Relaxed structures from a DFT study of the Se vacancy at the Se core of the 30° Shockley partial in ZnSe (F-43m)

They can include metastable forms and reference structures, such as a clean host or a free molecule. Learned potentials proposed many of the starting structures, and made any amorphous part.

The defect in the dipole's cell (Se287Zn288, charge +1), relaxed in r2SCAN:
575
Lattice="21.4935 -19.6491 0.9503 20.2659 19.6491 -1.1305 0 0 16.0278" pbc="T T T"
Se 11.004 9.367 -0.523
Zn 27.235 10.236 -0.534
Se 27.235 12.673 -0.501
Se 15.697 6.109 -0.367
Zn 24.959 6.963 -0.414
Se 17.985 9.38 -0.373
Se 24.935 9.405 -0.435
Zn 13.329 10.182 -0.429
Zn 20.298 10.198 -0.375
Se 13.35 12.653 -0.43
Se 20.297 12.652 -0.356
Zn 15.678 13.462 -0.361
Zn 22.605 13.474 -0.388
Zn 22.73 3.68 -0.264
Se 22.666 6.126 -0.348
Zn 18.012 6.924 -0.339
Se 22.626 15.925 -0.325
Zn 18.057 16.761 -0.268
Se 20.44 2.85 -0.239
Se 25.244 -0.43 -0.067
Zn 20.61 0.404 -0.082
Zn 27.492 0.457 -0.09
Se 16.16 -3.688 0.13
Zn 18.459 -2.867 0.075
Zn 25.427 -2.888 0.124
Se 30.2 -3.636 0.236
Zn 11.562 -2.902 0.187
Se 13.915 -6.959 0.314
Se 27.864 -6.963 0.256
Zn 30.184 -6.136 0.332
Zn 9.309 -6.239 0.499
Se 9.308 -3.801 0.54
Zn 32.55 -2.917 0.575
Se 37.222 -3.722 0.661
Zn 4.657 -2.879 0.782
Se 39.685 -0.426 0.811
Se 32.768 -0.421 0.852
Zn 37.402 0.415 0.856
Se 4.648 -0.437 0.987
Zn 2.401 0.438 0.977
Se 37.581 2.865 1.056
Zn 5.133 3.646 1.238
Zn 33.082 3.795 1.199
Se 33.066 6.213 1.265
Zn 30.74 0.667 1.402
Zn 7.52 6.892 1.425
Se 9.954 2.809 1.547
Se 30.755 3.035 1.45
Zn 28.413 7.026 1.454
Se 28.408 9.455 1.461
Zn 26.067 13.476 1.519
Zn 12.273 3.651 1.643
Se 12.202 6.11 1.561
Se 26.133 6.157 1.587
Zn 14.524 6.923 1.627
Se 14.505 9.384 1.583
Se 21.464 9.389 1.626
Zn 16.825 10.195 1.628
Zn 23.769 10.213 1.577
Se 16.836 12.655 1.643
Se 23.762 12.659 1.6
Se 16.958 2.852 1.737
Se 23.901 2.853 1.748
Zn 26.165 3.719 1.663
Se 19.19 6.119 1.671
Zn 21.495 6.939 1.655
Zn 19.154 13.475 1.656
Se 19.197 15.932 1.726
Zn 21.513 16.77 1.704
Se 7.968 -0.562 1.776
Zn 19.263 3.667 1.753
Se 14.825 -0.418 1.927
Se 21.781 -0.424 1.934
Se 28.707 -0.413 1.938
Zn 10.142 0.375 1.929
Zn 17.125 0.405 1.904
Zn 24.065 0.408 1.919
Se 24.253 -16.773 2.122
Zn 19.635 -15.942 2.137
Se 19.627 -3.685 2.088
Se 26.637 -3.684 2.148
Zn 14.979 -2.863 2.117
Zn 21.932 -2.875 2.083
Se 19.701 -13.493 2.208
Se 26.67 -13.539 2.247
Zn 22.023 -12.674 2.198
Se 22.042 -10.219 2.212
Zn 17.417 -9.391 2.241
Zn 24.365 -9.415 2.236
Se 24.355 -6.954 2.193
Se 17.383 -6.946 2.213
Zn 26.676 -6.157 2.242
Zn 19.694 -6.135 2.173
Se 12.681 -3.685 2.23
Zn 28.961 -2.9 2.196
Zn 15.122 -12.641 2.287
Se 29.022 -10.278 2.331
Se 15.103 -10.204 2.316
Zn 12.744 -6.129 2.31
Zn 31.338 -9.442 2.415
Se 31.351 -6.96 2.356
Zn 10.458 -9.396 2.471
Se 10.443 -6.96 2.514
Zn 33.685 -6.18 2.519
Zn 8.069 -2.826 2.508
Se 33.73 -3.702 2.582
Se 5.801 -3.736 2.728
Zn 36.079 -2.902 2.669
Se 36.233 -0.434 2.848
Zn 40.82 0.426 2.839
Zn 6.115 0.415 2.927
Zn 33.985 0.46 2.877
Se 1.338 -0.421 2.99
Zn 36.474 3.718 3.073
Se 6.329 2.851 3.248
Se 34.152 2.889 3.18
Zn 31.911 7.026 3.285
Se 29.592 6.238 3.444
Zn 8.702 3.606 3.483
Zn 29.557 3.826 3.469
Se 8.688 6.083 3.453
Zn 11.012 6.915 3.548
Se 11.012 9.389 3.485
Zn 27.24 10.257 3.477
Se 27.229 12.695 3.511
Se 15.706 6.122 3.642
Zn 24.961 6.971 3.594
Se 17.995 9.39 3.634
Se 24.941 9.415 3.573
Zn 13.337 10.194 3.579
Zn 20.307 10.21 3.632
Se 13.355 12.663 3.578
Zn 15.683 13.467 3.647
Zn 22.625 13.496 3.616
Se 13.467 2.853 3.676
Se 27.337 2.888 3.671
Zn 15.781 3.667 3.729
Zn 22.732 3.682 3.743
Se 22.669 6.13 3.661
Zn 18.021 6.934 3.67
Se 20.314 12.665 3.651
Se 22.663 15.949 3.687
Zn 18.062 16.761 3.74
Se 20.441 2.852 3.769
Se 11.367 -0.434 3.915
Se 18.302 -0.416 3.919
Se 25.247 -0.43 3.938
Zn 13.657 0.409 3.919
Zn 20.598 0.404 3.917
Zn 27.494 0.46 3.916
Se 20.771 -16.774 4.133
Zn 23.102 -15.943 4.128
Se 16.144 -3.681 4.122
Se 23.119 -3.689 4.099
Zn 18.446 -2.864 4.075
Zn 25.43 -2.888 4.131
Se 23.175 -13.49 4.199
Zn 18.566 -12.665 4.22
Zn 25.508 -12.69 4.239
Se 18.569 -10.217 4.239
Se 25.533 -10.228 4.244
Zn 20.886 -9.403 4.216
Se 20.863 -6.95 4.18
Zn 16.215 -6.127 4.213
Zn 23.179 -6.147 4.189
Se 30.202 -3.631 4.244
Zn 11.502 -2.87 4.233
Se 16.248 -13.488 4.277
Zn 13.942 -9.384 4.323
Zn 27.861 -9.427 4.315
Se 27.865 -6.951 4.261
Se 13.908 -6.944 4.305
Zn 30.186 -6.129 4.34
Se 11.628 -10.193 4.454
Zn 9.252 -6.085 4.503
Se 9.199 -3.635 4.517
Zn 32.552 -2.914 4.583
Se 37.226 -3.719 4.669
Zn 4.71 -2.861 4.758
Se 39.678 -0.427 4.83
Se 4.875 -0.405 4.878
Se 32.77 -0.419 4.861
Zn 37.4 0.418 4.869
Zn 2.58 0.432 4.952
Se 37.584 2.867 5.065
Zn 5.119 3.694 5.22
Zn 33.083 3.794 5.205
Se 33.069 6.212 5.267
Zn 30.741 0.668 5.41
Zn 7.51 6.939 5.423
Se 9.925 2.824 5.522
Se 30.756 3.036 5.456
Zn 28.414 7.031 5.459
Se 28.408 9.46 5.466
Zn 26.078 13.51 5.531
Zn 12.244 3.657 5.643
Se 12.201 6.118 5.568
Se 26.135 6.16 5.593
Zn 14.524 6.926 5.634
Se 14.508 9.388 5.59
Se 21.47 9.397 5.633
Zn 16.828 10.2 5.635
Zn 23.775 10.227 5.583
Se 16.843 12.66 5.649
Se 23.774 12.675 5.609
Se 16.965 2.855 5.749
Zn 26.165 3.721 5.669
Se 19.194 6.124 5.68
Zn 21.498 6.947 5.662
Zn 19.162 13.482 5.66
Se 19.21 15.939 5.731
Zn 21.528 16.783 5.704
Se 23.902 2.854 5.754
Zn 19.269 3.672 5.763
Se 14.837 -0.413 5.931
Se 21.78 -0.424 5.931
Se 28.707 -0.412 5.945
Zn 10.253 0.389 5.898
Zn 17.131 0.406 5.907
Zn 24.064 0.408 5.921
Se 24.267 -16.767 6.12
Zn 19.64 -15.942 6.146
Se 19.623 -3.684 6.085
Zn 14.968 -2.859 6.115
Zn 21.929 -2.875 6.085
Se 19.705 -13.492 6.217
Se 26.666 -13.498 6.248
Zn 22.028 -12.672 6.208
Se 22.046 -10.218 6.221
Zn 17.418 -9.391 6.245
Zn 24.369 -9.415 6.245
Se 24.357 -6.953 6.202
Se 17.383 -6.946 6.212
Zn 19.693 -6.134 6.177
Se 12.677 -3.692 6.226
Se 26.638 -3.683 6.157
Zn 28.961 -2.898 6.204
Zn 15.124 -12.639 6.291
Se 15.103 -10.202 6.314
Se 29.021 -10.241 6.338
Zn 26.678 -6.156 6.254
Zn 12.738 -6.13 6.309
Zn 31.344 -9.431 6.425
Se 31.355 -6.95 6.365
Zn 10.451 -9.369 6.458
Se 10.425 -6.931 6.475
Zn 33.689 -6.175 6.528
Se 33.734 -3.698 6.59
Zn 8.129 -2.837 6.622
Se 5.832 -3.699 6.739
Zn 36.083 -2.9 6.678
Zn 40.871 0.421 6.825
Se 1.405 -0.408 6.948
Se 8.194 -0.423 6.926
Se 36.235 -0.433 6.86
Zn 5.963 0.469 6.923
Zn 33.987 0.461 6.887
Zn 36.477 3.719 7.08
Se 6.281 2.896 7.233
Se 34.154 2.89 7.187
Zn 31.909 7.026 7.282
Zn 8.664 3.656 7.447
Se 8.673 6.118 7.442
Se 29.591 6.237 7.449
Zn 29.556 3.825 7.475
Se 11.012 9.386 7.494
Zn 27.236 10.252 7.482
Se 27.232 12.688 7.517
Zn 11.009 6.909 7.558
Zn 24.961 6.97 7.6
Se 17.992 9.389 7.641
Se 24.938 9.413 7.58
Zn 13.336 10.192 7.587
Zn 20.305 10.21 7.638
Se 13.357 12.662 7.585
Zn 22.622 13.495 7.621
Se 13.465 2.848 7.67
Se 27.336 2.887 7.677
Zn 15.776 3.669 7.735
Se 15.702 6.122 7.65
Se 22.669 6.131 7.667
Zn 18.017 6.934 7.677
Se 20.312 12.664 7.659
Zn 15.685 13.467 7.653
Se 22.657 15.946 7.693
Zn 18.071 16.764 7.743
Se 20.445 2.852 7.778
Zn 22.734 3.683 7.75
Se 18.322 -0.417 7.917
Se 25.243 -0.43 7.944
Zn 20.611 0.404 7.919
Zn 27.49 0.459 7.922
Se 11.456 -0.44 7.951
Zn 13.713 0.415 7.955
Se 20.78 -16.776 8.138
Zn 23.11 -15.947 8.13
Se 16.148 -3.687 8.113
Se 23.115 -3.689 8.104
Zn 18.447 -2.865 8.077
Zn 25.428 -2.888 8.138
Se 23.181 -13.493 8.207
Zn 18.567 -12.664 8.227
Se 18.568 -10.215 8.245
Zn 20.886 -9.403 8.224
Se 20.861 -6.95 8.186
Zn 16.215 -6.131 8.211
Zn 23.177 -6.147 8.196
Zn 11.534 -2.861 8.248
Se 16.248 -13.486 8.283
Zn 25.511 -12.685 8.254
Se 25.534 -10.223 8.258
Zn 13.941 -9.391 8.323
Zn 27.863 -9.428 8.338
Se 13.909 -6.953 8.298
Se 27.865 -6.951 8.275
Zn 30.186 -6.128 8.35
Se 30.202 -3.63 8.252
Se 11.624 -10.194 8.438
Zn 9.278 -6.153 8.514
Se 9.264 -3.726 8.577
Zn 32.551 -2.914 8.59
Se 37.233 -3.717 8.676
Zn 4.7 -2.854 8.755
Se 39.708 -0.424 8.821
Se 4.812 -0.405 8.91
Se 32.766 -0.419 8.867
Zn 37.421 0.417 8.87
Zn 2.539 0.434 8.976
Zn 9.394 0.289 9.113
Se 37.59 2.866 9.071
Zn 5.109 3.689 9.235
Zn 33.082 3.794 9.209
Se 33.066 6.213 9.268
Zn 30.736 0.667 9.415
Se 9.832 2.754 9.429
Se 30.754 3.035 9.462
Zn 7.519 6.904 9.454
Zn 28.412 7.022 9.466
Se 28.407 9.45 9.471
Zn 26.074 13.489 9.533
Zn 12.192 3.558 9.633
Se 12.173 6.05 9.57
Se 26.133 6.155 9.599
Zn 14.491 6.895 9.64
Se 14.495 9.364 9.596
Se 21.466 9.394 9.64
Zn 16.815 10.186 9.641
Zn 23.77 10.219 9.589
Se 23.768 12.667 9.616
Zn 26.165 3.718 9.676
Se 19.192 6.124 9.686
Zn 21.496 6.944 9.669
Se 16.836 12.649 9.656
Zn 19.153 13.475 9.666
Se 19.205 15.933 9.74
Zn 21.523 16.772 9.709
Se 16.966 2.854 9.754
Se 23.901 2.852 9.762
Zn 19.267 3.673 9.769
Se 14.909 -0.43 9.933
Se 21.779 -0.424 9.942
Zn 17.18 0.408 9.916
Zn 24.064 0.406 9.93
Se 28.704 -0.413 9.951
Se 24.255 -16.767 10.135
Se 19.621 -3.683 10.091
Zn 14.988 -2.876 10.116
Zn 21.928 -2.875 10.092
Zn 19.647 -15.946 10.151
Se 19.706 -13.495 10.224
Zn 22.03 -12.677 10.215
Se 22.044 -10.221 10.229
Se 24.354 -6.954 10.211
Se 17.378 -6.944 10.217
Zn 19.689 -6.133 10.182
Se 12.707 -3.719 10.236
Se 26.635 -3.684 10.165
Zn 28.959 -2.899 10.212
Se 26.666 -13.504 10.267
Zn 15.121 -12.64 10.296
Se 15.1 -10.204 10.319
Zn 17.415 -9.389 10.25
Zn 24.367 -9.417 10.258
Zn 26.675 -6.157 10.264
Zn 12.758 -6.148 10.312
Se 29.023 -10.266 10.356
Zn 31.34 -9.439 10.433
Se 31.353 -6.957 10.373
Zn 10.462 -9.419 10.463
Se 10.457 -6.989 10.477
Zn 33.687 -6.179 10.534
Se 33.732 -3.701 10.595
Zn 8.094 -2.821 10.567
Se 5.817 -3.72 10.737
Zn 36.08 -2.901 10.68
Zn 40.862 0.419 10.842
Se 36.234 -0.433 10.853
Zn 6.045 0.384 10.896
Zn 33.986 0.462 10.888
Se 1.395 -0.418 10.974
Se 8.242 -0.488 11.051
Zn 36.475 3.719 11.084
Se 6.266 2.836 11.239
Se 34.152 2.892 11.193
Zn 31.912 7.01 11.292
Zn 8.649 3.513 11.41
Zn 29.556 3.819 11.482
Se 8.683 6.015 11.462
Se 29.591 6.231 11.456
Zn 10.996 6.881 11.548
Se 11.004 9.361 11.497
Zn 27.237 10.239 11.489
Se 27.235 12.678 11.523
Zn 24.96 6.964 11.607
Se 17.985 9.381 11.648
Se 24.937 9.407 11.585
Zn 13.327 10.178 11.59
Zn 20.298 10.203 11.644
Se 13.35 12.65 11.591
Zn 22.614 13.485 11.624
Se 13.442 2.803 11.671
Se 27.335 2.884 11.685
Zn 15.746 3.65 11.729
Se 15.691 6.107 11.652
Se 22.667 6.127 11.674
Zn 18.006 6.925 11.681
Se 20.304 12.658 11.666
Zn 15.676 13.459 11.658
Se 22.65 15.94 11.706
Zn 18.056 16.757 11.747
Se 11.504 -0.525 11.837
Se 20.444 2.851 11.783
Zn 22.733 3.681 11.757
Se 18.325 -0.417 11.945
Zn 13.725 0.336 11.927
Zn 20.614 0.403 11.935
Zn 27.49 0.456 11.93
Se 25.242 -0.431 11.952
Zn 23.109 -15.952 12.144
Se 16.158 -3.687 12.131
Se 23.113 -3.689 12.112
Zn 18.455 -2.865 12.088
Zn 25.425 -2.889 12.145
Se 20.779 -16.778 12.151
Se 23.178 -13.498 12.22
Zn 18.563 -12.664 12.231
Zn 20.881 -9.402 12.229
Se 20.856 -6.949 12.192
Zn 16.219 -6.132 12.225
Zn 23.173 -6.147 12.204
Se 16.244 -13.486 12.29
Zn 25.51 -12.696 12.269
Se 18.564 -10.215 12.252
Se 25.532 -10.233 12.27
Zn 13.945 -9.399 12.333
Zn 27.863 -9.437 12.345
Se 13.916 -6.962 12.313
Se 27.864 -6.959 12.282
Se 30.201 -3.634 12.258
Zn 11.631 -2.866 12.294
Zn 30.184 -6.133 12.356
Se 11.63 -10.212 12.454
Zn 9.304 -6.218 12.491
Se 9.317 -3.78 12.496
Zn 32.551 -2.915 12.596
Se 37.221 -3.724 12.681
Zn 4.692 -2.886 12.744
Se 39.677 -0.429 12.819
Se 4.857 -0.428 12.941
Se 32.769 -0.42 12.872
Zn 37.398 0.418 12.871
Zn 2.547 0.414 12.989
Se 37.582 2.866 13.077
Zn 5.124 3.663 13.239
Zn 33.081 3.793 13.219
Se 33.065 6.212 13.284
Zn 30.739 0.665 13.423
Zn 7.526 6.876 13.443
Se 9.902 2.73 13.522
Se 30.754 3.033 13.47
Zn 28.412 7.015 13.473
Se 28.407 9.443 13.479
Zn 26.054 13.453 13.543
Zn 12.241 3.628 13.637
Se 12.185 6.085 13.577
Se 26.132 6.152 13.607
Zn 14.511 6.906 13.646
Se 14.496 9.37 13.603
Se 21.462 9.388 13.646
Zn 16.816 10.187 13.648
Zn 23.767 10.206 13.596
Se 23.753 12.656 13.622
Zn 26.164 3.715 13.684
Se 19.187 6.119 13.69
Zn 21.492 6.938 13.675
Se 16.831 12.648 13.663
Zn 19.148 13.471 13.674
Se 19.189 15.929 13.744
Zn 21.5 16.772 13.717
Zn 10.716 0.459 13.798
Se 16.958 2.851 13.752
Se 23.9 2.851 13.769
Zn 19.261 3.669 13.772
Zn 17.163 0.409 13.939
Zn 24.065 0.406 13.94
Se 14.885 -0.43 13.972
Se 21.781 -0.424 13.956
Se 28.706 -0.414 13.959
Se 19.623 -3.684 14.105
Zn 15.021 -2.868 14.141
Zn 21.929 -2.876 14.102
Se 24.264 -16.784 14.15
Zn 19.637 -15.942 14.157
Se 19.701 -13.492 14.229
Zn 22.023 -12.673 14.22
Se 22.04 -10.219 14.234
Se 24.353 -6.955 14.217
Se 17.379 -6.945 14.231
Zn 19.69 -6.134 14.192
Se 26.635 -3.685 14.171
Zn 28.958 -2.901 14.218
Se 26.67 -13.532 14.279
Zn 15.12 -12.64 14.306
Se 15.098 -10.203 14.334
Zn 17.413 -9.391 14.26
Zn 24.364 -9.417 14.263
Zn 12.762 -6.184 14.333
Zn 26.674 -6.159 14.269
Se 12.745 -3.746 14.267
Se 29.024 -10.291 14.356
Zn 31.338 -9.451 14.435
Se 31.35 -6.967 14.377
Zn 10.464 -9.433 14.475
Se 10.456 -7.003 14.493
Zn 33.684 -6.184 14.539
Zn 8.148 -3.513 14.538
Se 33.729 -3.705 14.602
Zn 36.078 -2.904 14.689
Se 5.787 -3.724 14.756
Zn 40.818 0.425 14.832
Se 36.233 -0.436 14.865
Zn 33.985 0.46 14.898
Se 1.34 -0.418 14.958
Zn 5.536 0.534 15.047
Zn 36.473 3.719 15.093
Se 34.151 2.889 15.202
Se 6.325 2.801 15.256
Zn 31.91 7.02 15.307
Zn 8.758 3.535 15.523
Zn 29.557 3.822 15.49
Se 8.682 6.021 15.47
Se 29.591 6.234 15.466
Zn 11.001 6.889 15.567
Se 13.451 2.831 15.683
Se 27.336 2.885 15.693
Zn 15.769 3.653 15.739
Zn 13.663 0.381 15.928
Se 11.35 -0.457 15.953
Se 18.319 -0.419 15.958
Zn 23.101 -15.946 16.15
Se 23.115 -3.688 16.12
Se 20.77 -16.776 16.154
Se 23.174 -13.495 16.22
Zn 18.562 -12.664 16.239
Zn 20.881 -9.402 16.236
Se 20.858 -6.949 16.2
Zn 16.22 -6.134 16.238
Zn 23.174 -6.146 16.21
Se 16.244 -13.487 16.298
Zn 25.509 -12.701 16.273
Se 18.564 -10.215 16.26
Se 25.533 -10.237 16.271
Zn 27.863 -9.443 16.342
Zn 13.942 -9.398 16.351
Se 11.625 -10.199 16.478
